Relaxed structures from a DFT study of a W vacancy near the interface of amorphous Al2O3 on monolayer WSe2

They can include metastable forms and reference structures, such as a clean host or a free molecule. Learned potentials proposed many of the starting structures, and made any amorphous part.

A periodic cell (Al64H8O100Se32W15), relaxed in r2SCAN+rVV10:
219
Lattice="13.1978 0 0 0 11.4296 0 0 0 19.3007" pbc="T T T"
Se 1.924 9.671 1.241
Se 11.951 9.577 1.521
Se 3.782 0.936 1.601
Se 0.459 1.031 1.566
Se 7.148 1.03 1.587
Se 10.386 1.042 1.624
Se 2.126 3.773 1.589
Se 5.43 3.759 1.624
Se 3.783 6.574 1.648
Se 0.5 6.71 1.624
Se 10.358 6.729 1.65
Se 5.533 9.624 1.58
Se 8.772 9.592 1.588
Se 8.725 3.895 1.652
Se 12.018 3.912 1.67
Se 7.006 6.718 1.679
W 0.434 8.769 3.147
W 12.052 0.032 3.245
W 5.51 0.067 3.234
W 1.996 11.406 3.164
W 8.755 0.05 3.279
W 3.752 2.838 3.29
W 0.484 2.886 3.293
W 7.106 2.881 3.307
W 10.38 2.936 3.312
W 2.127 5.636 3.266
W 5.362 5.617 3.313
W 8.714 5.785 3.322
W 12.02 5.808 3.314
W 10.396 8.636 3.287
W 7.131 8.708 3.276
Se 2.965 9.046 3.285
Se 3.727 0.831 4.872
Se 0.5 0.932 4.918
Se 10.417 0.999 4.941
Se 6.995 6.749 4.922
Se 0.563 6.831 4.858
Se 5.474 9.578 4.889
Se 8.769 9.589 4.948
Se 12.097 9.598 4.933
Se 7.107 0.981 4.965
Se 5.412 3.737 4.99
Se 2.12 3.785 4.985
Se 8.724 3.873 4.987
Se 12.046 3.887 4.976
Se 3.75 6.567 4.962
Se 10.377 6.752 4.982
H 1.463 7.464 7.016
H 1.824 11.017 7.054
H 9.607 6.208 7.447
O 12.402 0.539 7.674
H 7.521 8.45 7.764
O 7.041 9.296 7.8
O 9.77 10.235 7.766
O 1.557 10.438 7.778
O 1.455 2.177 7.896
O 9.513 5.391 7.942
O 1.387 7.548 7.981
Al 10.685 0.37 8.065
O 6.925 6.08 8.135
O 4.283 7.455 8.114
O 9.152 1.093 8.234
O 6.673 0.405 8.312
O 11.698 3.173 8.341
O 7.12 3.344 8.315
O 12.092 5.945 8.335
O 12.191 8.917 8.33
O 4.337 1.881 8.39
Al 13.026 2.124 8.446
Al 8.088 10.834 8.369
O 4.443 4.683 8.527
Al 5.384 8.882 8.476
O 4.283 10.248 8.605
Al 13.072 10.505 8.555
Al 5.424 3.245 8.693
Al 12.925 7.336 8.714
Al 10.97 4.687 8.83
Al 7.995 4.915 8.812
Al 5.419 6.254 8.887
Al 5.108 0.361 8.98
Al 2.79 7.267 9.033
Al 2.662 1.957 9.063
Al 8.301 2.289 9.113
Al 10.629 9.399 9.051
Al 2.511 10.219 9.35
O 9.363 3.655 9.538
O 11.411 10.983 9.644
O 5.994 7.971 9.825
O 2.36 5.79 9.864
O 9.807 8.157 9.877
O 2.747 0.422 10.002
O 0.779 10.038 10.005
O 8.406 10.433 10.109
O 0.007 1.685 10.218
Al 3.654 4.554 10.189
O 2.93 8.611 10.207
O 2.52 3.127 10.419
O 5.327 3.329 10.525
O 0.163 7.376 10.465
O 4.965 5.867 10.646
O 5.139 0.571 10.724
O 7.77 1.694 10.653
O 7.642 4.971 10.661
O 10.687 5.455 10.653
Al 11.997 0.67 11.134
Al 1.053 5.928 11.116
Al 8.563 8.91 11.121
Al 9.274 4.384 11.24
O 0.106 4.404 11.254
Al 10.734 7.206 11.279
Al 8.593 0.231 11.449
Al 0.028 9.163 11.366
Al 0.951 2.74 11.493
Al 5.794 7.609 11.5
Al 6.173 1.758 11.55
Al 6.066 4.697 11.584
Al 3.556 0.546 11.654
O 10.28 0.871 11.653
O 11.499 8.811 11.696
O 9.122 7.405 11.982
Al 3.03 8.599 12.001
O 6.938 8.877 12.033
O 10.483 3.42 12.155
Al 11.768 4.674 12.163
O 12.68 10.784 12.235
O 3.644 10.298 12.4
O 1.911 0.958 12.537
O 2.061 6.182 12.485
O 1.348 8.824 12.544
O 9.114 10.039 12.492
O 7.094 0.376 12.562
O 12.596 1.799 12.636
O 6.641 3.238 12.646
O 6.488 6.302 12.644
O 4.428 7.739 12.638
O 11.717 6.429 12.65
O 4.354 1.831 12.793
O 4.554 4.719 13.022
O 1.841 3.415 13.054
O 8.792 5.053 13.131
Al 10.876 9.957 13.066
Al 10.638 1.872 13.217
Al 8.148 6.693 13.171
Al 0.355 0.46 13.471
Al 7.415 9.609 13.613
Al 2.684 5.074 13.702
O 8.773 2.151 13.782
O 12.265 4.247 13.818
Al 5.053 6.42 13.811
Al 2.782 1.914 13.887
Al 5.238 3.165 13.915
Al 7.988 3.716 13.89
O 10.867 0.035 14.052
Al 7.547 0.953 14.144
Al 3.998 10.335 14.131
Al 11.863 7.026 14.283
Al 1.226 8.937 14.283
Al 0.532 3.517 14.363
O 7.943 7.987 14.36
O 11.028 8.647 14.371
O 5.627 9.918 14.632
O 0.539 10.514 14.71
O 3.617 6.153 14.832
O 2.924 9.063 14.844
O 7.982 10.831 14.8
O 3.374 0.415 14.865
O 0.989 1.829 14.852
O 6.184 1.768 14.932
O 3.707 3.157 14.95
O 6.599 4.272 14.86
O 0.267 7.609 14.947
O 11.035 2.283 14.973
O 1.46 4.877 15.025
Al 11.259 4.027 15.312
O 11.155 5.912 15.475
O 5.899 6.909 15.464
Al 10.696 0.618 15.736
O 9.473 4.143 15.938
Al 7.62 7.601 16.102
Al 10.62 8.91 16.115
O 12.851 3.592 16.227
Al 4.443 6.397 16.349
O 9.024 1.172 16.433
Al 5.819 10.112 16.415
O 9.469 7.672 16.532
O 9.986 10.442 16.538
Al 0.248 10.552 16.539
Al 3.264 0.49 16.639
O 12.3 0.503 16.557
Al 6.67 4.673 16.562
Al 8.294 10.879 16.553
Al 6.131 1.733 16.707
Al 0.336 1.843 16.661
Al 3.667 3.448 16.709
Al 0.94 4.793 16.696
Al 9.717 5.901 16.68
Al 3.081 8.931 16.66
Al 0.243 7.78 16.77
O 7.238 9.184 16.831
O 7.828 5.942 16.892
O 12.208 9.043 16.886
Al 9.015 2.796 17.034
O 4.893 4.758 16.992
O 1.397 9.149 17.016
O 4.117 10.357 16.968
O 6.651 0.121 17.087
O 1.56 0.482 17.088
O 4.38 1.841 17.161
O 7.2 3.076 17.262
O 2.065 3.587 17.336
O 3.786 7.571 17.36
O 0.434 6.241 17.47
O 10.555 5.468 18.171
H 11.467 5.78 18.226
H 11.795 2.404 18.331
O 10.259 2.867 18.263
O 12.804 2.227 18.382
H 10.444 3.832 18.422
H 13.187 2.971 18.866

A periodic cell (Al64H8O100Se32W15), relaxed in r2SCAN+rVV10:
219
Lattice="13.1978 0 0 0 11.4296 0 0 0 19.3007" pbc="T T T"
Se 6.014 9.731 1.348
Se 7.558 1.103 1.509
Se 5.858 3.819 1.511
Se 4.22 6.651 1.486
Se 7.503 6.768 1.469
Se 9.262 9.687 1.492
Se 4.183 1 1.588
Se 0.914 1.056 1.631
Se 10.841 1.1 1.598
Se 2.546 3.88 1.562
Se 9.16 3.957 1.586
Se 12.455 3.986 1.633
Se 10.835 6.82 1.587
Se 12.485 9.672 1.605
Se 0.955 6.829 1.655
Se 2.696 9.569 1.804
W 7.522 8.756 3.041
W 5.817 5.747 3.11
W 5.934 0.128 3.18
W 9.164 0.133 3.201
W 4.209 2.941 3.228
W 7.513 2.98 3.224
W 9.145 5.869 3.211
W 10.811 8.711 3.245
W 2.52 0.118 3.31
W 12.456 0.132 3.29
W 0.9 2.977 3.277
W 10.797 3.007 3.265
W 2.597 5.742 3.261
W 12.45 5.869 3.289
W 0.892 8.757 3.32
Se 5.72 9.602 4.611
Se 4.191 6.803 4.759
Se 7.406 6.857 4.755
Se 9.079 9.639 4.827
Se 4.251 1.027 4.896
Se 7.524 1.078 4.883
Se 10.767 1.089 4.917
Se 2.571 3.864 4.941
Se 5.85 3.93 4.883
Se 9.127 3.973 4.906
Se 0.949 6.791 4.908
Se 10.764 6.816 4.927
Se 0.883 1.101 4.966
Se 12.445 3.952 4.95
Se 2.474 9.703 5.044
Se 12.398 9.669 4.962
H 1.722 10.394 6.946
H 1.343 7.394 7.071
H 9.486 6.236 7.493
O 12.3 0.541 7.721
H 7.377 8.464 7.715
O 6.896 9.307 7.785
O 9.656 10.243 7.795
O 1.435 10.429 7.886
O 1.33 2.283 7.954
O 9.39 5.404 7.964
O 1.259 7.528 8.033
Al 10.581 0.379 8.12
O 6.793 6.074 8.137
O 9.04 1.1 8.244
O 4.151 7.452 8.152
O 6.552 0.414 8.326
O 6.997 3.346 8.337
O 4.215 1.881 8.421
O 11.56 3.167 8.36
O 11.97 5.944 8.369
O 12.072 8.917 8.385
Al 7.968 10.84 8.383
Al 12.906 2.138 8.484
Al 5.262 8.877 8.516
O 4.319 4.678 8.558
Al 12.962 10.503 8.612
Al 5.303 3.241 8.728
O 4.17 10.243 8.651
Al 7.87 4.92 8.831
Al 12.8 7.332 8.766
Al 10.844 4.686 8.857
Al 5.295 6.247 8.908
Al 4.989 0.362 9.009
Al 2.537 1.962 9.094
Al 8.183 2.29 9.13
Al 2.663 7.267 9.085
Al 10.505 9.402 9.087
Al 2.387 10.219 9.411
O 9.238 3.662 9.557
O 11.282 10.985 9.686
O 5.89 7.961 9.849
O 2.244 5.787 9.919
O 9.68 8.156 9.903
O 2.63 0.43 10.041
O 0.649 10.068 10.091
O 8.273 10.429 10.126
Al 3.535 4.548 10.229
O 13.078 1.687 10.258
O 2.806 8.61 10.255
O 2.41 3.12 10.472
O 0.044 7.37 10.513
O 5.211 3.328 10.556
O 7.656 1.692 10.671
O 7.519 4.975 10.682
O 10.565 5.451 10.682
O 4.849 5.868 10.672
O 5.024 0.573 10.755
Al 8.43 8.903 11.141
Al 11.876 0.665 11.178
Al 0.931 5.921 11.165
Al 9.151 4.382 11.265
O 13.182 4.397 11.296
Al 10.604 7.198 11.313
Al 13.097 9.158 11.418
Al 8.472 0.224 11.473
Al 0.836 2.734 11.53
Al 5.666 7.597 11.525
Al 6.064 1.757 11.576
Al 5.949 4.694 11.614
Al 3.438 0.55 11.688
O 10.155 0.868 11.685
O 11.371 8.799 11.731
O 8.988 7.398 12.003
Al 2.904 8.602 12.046
O 6.806 8.871 12.06
O 10.358 3.414 12.185
Al 11.644 4.663 12.204
O 12.535 10.772 12.294
O 3.521 10.298 12.436
O 1.925 6.171 12.542
O 8.987 10.03 12.511
O 6.977 0.38 12.587
O 1.784 0.95 12.575
O 1.222 8.814 12.592
O 12.467 1.786 12.681
O 6.521 3.235 12.675
O 6.361 6.294 12.675
O 11.581 6.416 12.69
O 4.301 7.729 12.668
O 4.226 1.829 12.829
O 1.715 3.406 13.099
O 4.427 4.712 13.052
Al 10.748 9.949 13.098
O 8.666 5.047 13.154
Al 8.022 6.685 13.196
Al 10.509 1.862 13.253
Al 0.231 0.448 13.512
Al 7.287 9.594 13.64
O 8.651 2.147 13.812
Al 2.555 5.059 13.751
Al 4.924 6.411 13.841
Al 2.66 1.905 13.922
Al 5.115 3.158 13.943
Al 7.87 3.712 13.925
O 12.14 4.234 13.863
O 10.717 0.025 14.087
Al 7.431 0.943 14.176
Al 3.87 10.326 14.167
Al 11.733 7.014 14.322
Al 1.1 8.918 14.33
Al 0.407 3.503 14.405
O 7.818 7.975 14.388
O 10.9 8.637 14.407
O 5.499 9.904 14.664
O 0.414 10.497 14.75
O 7.853 10.813 14.824
O 3.252 0.408 14.899
O 0.862 1.814 14.891
O 6.474 4.263 14.891
O 3.492 6.14 14.871
O 2.8 9.052 14.884
O 6.062 1.758 14.958
O 10.908 2.268 15.014
O 3.584 3.151 14.985
O 0.137 7.589 14.989
O 1.333 4.857 15.079
Al 11.136 4.01 15.356
O 11.031 5.896 15.517
O 5.772 6.902 15.493
Al 10.563 0.599 15.769
O 9.333 4.132 15.949
Al 7.49 7.587 16.129
Al 10.491 8.896 16.151
O 12.723 3.563 16.288
O 8.881 1.151 16.44
Al 4.323 6.385 16.384
Al 5.689 10.096 16.446
O 12.169 0.473 16.582
Al 6.548 4.655 16.594
O 9.338 7.656 16.564
O 9.854 10.427 16.578
Al 0.12 10.525 16.577
Al 8.16 10.857 16.579
Al 3.14 0.475 16.673
Al 6.007 1.718 16.731
Al 0.206 1.806 16.688
Al 3.546 3.439 16.745
Al 9.583 5.885 16.708
Al 2.953 8.918 16.703
Al 0.811 4.77 16.753
Al 0.11 7.757 16.814
O 7.697 5.929 16.925
O 12.075 9.021 16.927
O 7.11 9.169 16.859
Al 8.893 2.773 17.037
O 4.775 4.747 17.028
O 3.991 10.343 17.004
O 6.519 0.106 17.113
O 1.435 0.455 17.113
O 1.267 9.123 17.051
O 4.256 1.829 17.193
O 7.082 3.058 17.289
O 1.955 3.587 17.395
O 3.664 7.557 17.397
O 0.289 6.218 17.521
O 10.178 2.814 18.227
O 10.424 5.433 18.193
H 11.339 5.742 18.224
O 12.727 2.121 18.439
H 11.727 2.309 18.373
H 10.369 3.776 18.391
H 13.108 2.867 18.925

A periodic cell (Al64H8O100Se32W15, charge +1, net moment 1 μB), relaxed in r2SCAN+rVV10:
219
Lattice="13.1978 0 0 0 11.4296 0 0 0 19.3007" pbc="T T T"
Se 7.247 0.96 1.544
Se 2.213 9.543 1.546
Se 5.585 9.54 1.529
Se 8.873 9.507 1.542
Se 0.572 0.933 1.595
Se 3.896 0.906 1.574
Se 10.507 0.948 1.602
Se 2.234 3.734 1.61
Se 5.532 3.758 1.615
Se 8.837 3.808 1.624
Se 0.622 6.628 1.629
Se 7.136 6.619 1.627
Se 10.481 6.644 1.622
Se 12.129 9.505 1.562
Se 12.132 3.818 1.652
Se 3.869 6.659 1.744
W 0.562 8.565 3.249
W 7.22 8.574 3.214
W 2.207 11.39 3.212
W 5.617 11.418 3.204
W 8.846 11.396 3.238
W 0.587 2.812 3.295
W 3.888 2.786 3.28
W 7.202 2.812 3.273
W 10.486 2.845 3.288
W 2.264 5.598 3.3
W 5.504 5.609 3.34
W 8.825 5.702 3.293
W 12.138 5.706 3.299
W 10.491 8.549 3.255
W 12.149 11.389 3.26
Se 2.346 9.37 4.742
Se 5.46 9.436 4.72
Se 3.909 0.834 4.891
Se 0.601 0.888 4.93
Se 7.215 0.898 4.93
Se 10.49 0.916 4.922
Se 0.621 6.64 4.929
Se 7.152 6.673 4.935
Se 8.834 9.497 4.9
Se 12.13 9.501 4.933
Se 2.242 3.708 4.984
Se 5.549 3.689 4.974
Se 8.829 3.787 4.959
Se 12.138 3.791 4.97
Se 10.482 6.666 4.954
Se 3.9 6.436 5.061
H 1.767 11.083 7.113
H 1.458 8.26 7.236
H 9.579 6.282 7.502
O 12.364 0.571 7.668
H 7.46 8.462 7.738
O 6.986 9.314 7.754
O 9.734 10.259 7.751
O 1.508 10.458 7.801
O 1.426 2.182 7.884
O 9.485 5.431 7.935
O 1.366 7.64 7.973
Al 10.649 0.393 8.072
O 6.891 6.102 8.112
O 4.256 7.491 8.11
O 9.114 1.121 8.21
O 6.624 0.408 8.27
O 11.68 3.221 8.32
O 7.092 3.369 8.304
O 12.068 5.989 8.314
O 12.165 8.957 8.324
O 4.306 1.911 8.38
Al 12.995 2.156 8.444
Al 8.048 10.855 8.358
O 4.415 4.711 8.516
Al 5.349 8.915 8.493
O 4.24 10.275 8.6
Al 13.023 10.553 8.598
Al 5.396 3.273 8.7
Al 12.902 7.377 8.712
Al 10.949 4.73 8.829
Al 7.965 4.944 8.806
Al 5.39 6.282 8.881
Al 5.072 0.389 8.972
Al 2.761 7.311 9.027
Al 10.592 9.419 9.041
Al 2.632 1.989 9.061
Al 8.283 2.324 9.106
Al 2.475 10.249 9.382
O 9.339 3.687 9.527
O 11.375 11.007 9.639
O 2.302 5.827 9.822
O 5.979 7.99 9.82
O 9.777 8.175 9.865
O 2.717 0.458 10.004
O 0.746 10.064 10.029
O 8.37 10.45 10.093
O 13.17 1.704 10.209
Al 3.605 4.597 10.171
O 2.913 8.64 10.217
O 2.481 3.167 10.406
O 5.298 3.352 10.52
O 0.117 7.396 10.468
O 7.739 1.708 10.63
O 7.608 4.996 10.649
O 10.664 5.481 10.643
O 4.92 5.895 10.637
O 5.112 0.594 10.715
Al 11.966 0.699 11.146
Al 1.017 5.949 11.106
Al 8.532 8.929 11.114
Al 9.246 4.415 11.235
O 0.074 4.423 11.252
Al 10.708 7.227 11.278
Al 8.563 0.25 11.441
Al 13.191 9.179 11.382
Al 6.148 1.781 11.541
Al 0.92 2.76 11.496
Al 5.764 7.635 11.5
O 10.247 0.898 11.645
Al 6.028 4.72 11.579
Al 3.532 0.57 11.656
O 11.463 8.833 11.696
O 9.091 7.425 11.971
Al 3 8.617 12.011
O 6.907 8.902 12.028
O 10.453 3.443 12.15
Al 11.74 4.692 12.169
O 12.645 10.804 12.24
O 3.612 10.32 12.398
O 1.881 0.982 12.532
O 2.05 6.188 12.46
O 9.083 10.062 12.479
O 7.067 0.405 12.551
O 12.569 1.82 12.631
O 6.614 3.259 12.637
O 6.459 6.324 12.634
O 4.402 7.761 12.641
O 1.317 8.832 12.552
O 11.684 6.446 12.652
O 4.326 1.854 12.788
O 4.532 4.739 13.021
O 1.814 3.435 13.054
O 8.763 5.074 13.119
Al 10.84 9.975 13.067
Al 10.602 1.894 13.218
Al 8.12 6.714 13.163
Al 0.329 0.478 13.47
Al 7.382 9.624 13.611
Al 2.66 5.092 13.699
O 8.747 2.173 13.781
O 12.239 4.262 13.824
Al 5.028 6.44 13.809
Al 2.757 1.935 13.883
Al 5.213 3.185 13.911
Al 7.958 3.736 13.874
O 10.825 0.056 14.046
Al 7.52 0.973 14.137
Al 3.968 10.352 14.128
Al 11.832 7.043 14.285
Al 1.198 8.951 14.291
Al 0.509 3.537 14.363
O 7.917 8.005 14.356
O 10.998 8.665 14.371
O 5.599 9.934 14.625
O 0.511 10.53 14.709
O 0.957 1.845 14.847
O 3.591 6.172 14.832
O 2.898 9.079 14.844
O 7.95 10.849 14.793
O 3.348 0.435 14.859
O 6.156 1.785 14.926
O 3.68 3.177 14.949
O 6.578 4.288 14.856
O 0.237 7.621 14.949
O 11.011 2.298 14.977
O 1.433 4.896 15.027
Al 11.237 4.041 15.32
O 11.133 5.928 15.482
O 5.876 6.926 15.46
Al 10.662 0.629 15.731
O 9.454 4.16 15.947
Al 7.593 7.616 16.099
Al 10.591 8.924 16.115
O 12.833 3.599 16.244
Al 4.421 6.415 16.347
O 8.993 1.185 16.428
Al 5.79 10.129 16.405
O 9.44 7.686 16.536
O 9.953 10.455 16.538
Al 0.219 10.557 16.538
Al 8.263 10.894 16.545
Al 3.236 0.508 16.631
O 12.264 0.503 16.552
Al 0.293 1.837 16.639
Al 6.652 4.687 16.558
Al 6.105 1.75 16.7
Al 3.649 3.473 16.708
Al 0.92 4.813 16.702
Al 9.692 5.914 16.682
Al 3.054 8.946 16.662
Al 0.211 7.791 16.77
O 7.207 9.199 16.831
O 7.802 5.958 16.899
O 12.177 9.055 16.89
Al 8.994 2.807 17.029
O 4.878 4.779 16.993
O 1.369 9.157 17.01
O 4.091 10.375 16.967
O 6.621 0.137 17.088
O 1.531 0.497 17.078
O 4.354 1.859 17.162
O 7.178 3.089 17.264
O 2.066 3.649 17.367
O 3.768 7.589 17.366
O 0.39 6.253 17.482
O 10.546 5.475 18.169
H 11.467 5.77 18.177
H 11.808 2.38 18.342
O 10.245 2.862 18.261
O 12.811 2.191 18.394
H 10.44 3.827 18.405
H 0.011 2.953 18.837

A periodic cell (Al64H8O100Se32W15, charge +1, net moment 1 μB), relaxed in r2SCAN+rVV10:
219
Lattice="13.1978 0 0 0 11.4296 0 0 0 19.3007" pbc="T T T"
Se 5.751 9.554 1.404
Se 7.289 0.959 1.544
Se 8.983 9.525 1.529
Se 0.631 0.927 1.64
Se 3.934 0.876 1.597
Se 10.574 0.953 1.61
Se 2.28 3.731 1.605
Se 5.569 3.727 1.569
Se 8.896 3.805 1.615
Se 7.21 6.612 1.554
Se 10.553 6.658 1.622
Se 12.207 9.509 1.608
Se 12.189 3.826 1.675
Se 0.672 6.653 1.68
Se 2.346 9.478 1.706
Se 3.91 6.675 1.768
W 7.264 8.6 3.111
W 5.667 11.4 3.212
W 8.905 11.409 3.231
W 0.644 2.826 3.321
W 3.936 2.797 3.277
W 7.241 2.837 3.258
W 10.532 2.846 3.296
W 2.285 5.568 3.317
W 5.581 5.584 3.262
W 8.88 5.712 3.262
W 12.178 5.713 3.325
W 0.591 8.581 3.346
W 10.543 8.551 3.272
W 2.256 11.377 3.262
W 12.19 11.398 3.297
Se 5.489 9.453 4.689
Se 3.971 0.845 4.902
Se 7.264 0.924 4.909
Se 10.519 0.927 4.94
Se 8.867 3.809 4.946
Se 3.952 6.542 4.921
Se 7.181 6.698 4.857
Se 2.261 9.412 4.924
Se 8.836 9.495 4.873
Se 0.643 0.904 4.966
Se 2.307 3.702 5.013
Se 5.59 3.724 4.964
Se 12.175 3.79 4.987
Se 0.652 6.619 4.974
Se 10.505 6.665 4.964
Se 12.123 9.516 4.983
H 1.752 11.025 7.113
H 1.426 8.307 7.288
H 9.555 6.292 7.523
O 12.345 0.581 7.697
H 7.438 8.471 7.753
O 6.964 9.322 7.778
O 9.714 10.267 7.77
O 1.403 2.213 7.914
O 1.483 10.471 7.855
O 9.462 5.441 7.956
O 1.341 7.652 7.997
Al 10.629 0.401 8.094
O 6.865 6.107 8.126
O 4.23 7.494 8.122
O 9.094 1.129 8.228
O 6.604 0.418 8.293
O 11.657 3.232 8.344
O 7.069 3.376 8.322
O 12.045 6 8.336
O 4.283 1.917 8.403
O 12.146 8.968 8.354
Al 8.027 10.862 8.377
Al 12.973 2.169 8.47
O 4.391 4.716 8.533
Al 5.325 8.92 8.509
O 4.218 10.281 8.627
Al 12.999 10.567 8.636
Al 5.374 3.278 8.723
Al 12.88 7.386 8.739
Al 7.941 4.952 8.825
Al 10.926 4.741 8.851
Al 5.367 6.289 8.901
Al 5.052 0.395 8.995
Al 2.737 7.321 9.049
Al 2.609 1.997 9.087
Al 8.26 2.33 9.124
Al 10.569 9.427 9.063
Al 2.454 10.258 9.419
O 9.315 3.695 9.546
O 11.352 11.015 9.665
O 2.278 5.835 9.841
O 5.948 7.991 9.838
O 9.758 8.182 9.887
O 2.696 0.468 10.034
O 0.724 10.073 10.067
O 8.352 10.457 10.113
O 13.148 1.71 10.235
Al 3.581 4.604 10.191
O 2.892 8.645 10.243
O 2.461 3.175 10.433
O 5.277 3.357 10.541
O 0.092 7.4 10.496
O 5.092 0.599 10.739
O 7.72 1.714 10.65
O 7.585 5.004 10.668
O 10.642 5.486 10.665
O 4.896 5.898 10.656
Al 0.995 5.954 11.129
Al 8.512 8.935 11.135
Al 11.944 0.705 11.173
O 0.053 4.428 11.278
Al 9.223 4.42 11.255
Al 10.687 7.232 11.301
Al 13.167 9.183 11.412
Al 8.542 0.255 11.462
Al 0.899 2.766 11.521
Al 5.741 7.641 11.52
Al 6.13 1.786 11.562
Al 6.005 4.725 11.6
Al 3.514 0.576 11.683
O 10.225 0.904 11.671
O 11.44 8.837 11.724
O 9.068 7.429 11.991
Al 2.978 8.62 12.036
O 6.885 8.907 12.046
O 10.43 3.448 12.172
Al 11.718 4.695 12.194
O 12.62 10.809 12.269
O 3.589 10.324 12.423
O 2.03 6.19 12.482
O 9.06 10.066 12.501
O 7.047 0.412 12.573
O 1.86 0.985 12.559
O 1.295 8.833 12.579
O 12.547 1.823 12.657
O 6.593 3.264 12.658
O 6.436 6.329 12.654
O 11.659 6.449 12.678
O 4.38 7.765 12.664
O 4.303 1.859 12.813
O 4.511 4.743 13.043
O 1.792 3.439 13.079
O 8.74 5.078 13.138
Al 10.817 9.979 13.092
Al 10.579 1.899 13.243
Al 8.097 6.718 13.182
Al 0.308 0.481 13.496
Al 7.36 9.627 13.632
Al 2.637 5.094 13.723
O 8.726 2.178 13.804
O 12.216 4.264 13.85
Al 5.006 6.443 13.831
Al 2.736 1.938 13.908
Al 5.191 3.189 13.932
Al 7.936 3.741 13.895
O 10.799 0.06 14.071
Al 7.5 0.977 14.16
Al 3.946 10.355 14.154
Al 11.81 7.046 14.311
Al 1.176 8.953 14.318
Al 0.487 3.54 14.389
O 7.895 8.008 14.376
O 10.976 8.668 14.397
O 5.577 9.937 14.65
O 0.489 10.532 14.735
O 7.929 10.851 14.813
O 3.327 0.438 14.884
O 0.934 1.847 14.873
O 6.135 1.79 14.948
O 6.556 4.293 14.877
O 3.569 6.175 14.854
O 2.877 9.081 14.872
O 10.989 2.3 15.004
O 3.659 3.182 14.972
O 0.215 7.623 14.976
O 1.411 4.899 15.052
Al 11.217 4.044 15.347
O 11.113 5.93 15.508
O 5.853 6.932 15.481
Al 10.638 0.63 15.756
O 9.43 4.163 15.966
Al 7.571 7.619 16.119
Al 10.568 8.927 16.14
O 12.812 3.6 16.273
O 8.967 1.186 16.446
Al 4.401 6.418 16.369
Al 5.766 10.13 16.432
O 12.24 0.502 16.575
Al 6.632 4.688 16.579
O 9.418 7.688 16.558
O 9.93 10.457 16.564
Al 0.196 10.557 16.563
Al 8.239 10.893 16.567
Al 3.215 0.51 16.657
Al 0.268 1.834 16.662
Al 6.084 1.752 16.721
Al 3.63 3.478 16.731
Al 0.9 4.816 16.729
Al 9.668 5.916 16.703
Al 3.032 8.947 16.69
Al 0.188 7.792 16.798
O 7.187 9.202 16.85
O 7.779 5.962 16.92
O 12.154 9.056 16.917
Al 8.974 2.807 17.046
O 4.86 4.783 17.017
O 1.346 9.158 17.038
O 4.067 10.376 16.993
O 6.598 0.139 17.107
O 1.509 0.498 17.102
O 4.332 1.863 17.185
O 7.159 3.091 17.285
O 2.052 3.662 17.398
O 3.744 7.587 17.391
O 0.366 6.255 17.511
O 10.519 5.471 18.191
H 11.44 5.768 18.198
O 10.235 2.857 18.269
O 12.797 2.176 18.423
H 11.794 2.368 18.368
H 10.43 3.821 18.415
H 13.193 2.939 18.865
